DFT results

* H-terminated Si(100)-(2×1) (one H per dimer atom), adsorbed product of the step Si-H* + HfCp(NMe2)3 → Si-NMe2* + HfH(C5H5)(NMe2)2, coverage 0.85 per nm²: r²SCAN on r²SCAN+rVV10 geometries (remark: the product may have lower forms) ΔVL on adsorption with respect to the adsorbate-free substrate -0.28 eV
* bare monoclinic HfO2(001), intact adsorbed EtSH, coverage 0.95 per nm²: r²SCAN on r²SCAN+rVV10 geometries (remark: the surface is metastable, as it has a lower form; at best metastable, as a reacted form is lower) ΔVL on adsorption with respect to the adsorbate-free substrate -0.71 eV